First-principles data

With PBEsol, we obtain for SrNbNO$_2$(100) surface in #108 (11.1 Å slab) a surface formation energy of 1.18 J m⁻².

With PBEsol, we obtain for Sb on the As site (next to 1 Al and 3 Ga) in Ga$_3$Al$_3$P$_4$As$_2$ in #6 (1 out of 4) a computed largest spacing between adjacent energy levels near the Fermi level of 0.981 eV and a computed HOMO-LUMO energy gap ΔE$_{HL}$ of 0.981 eV.